- MoNiP (space group P-62m): r²SCAN bulk resistivity at room temperature 95 μΩ-cm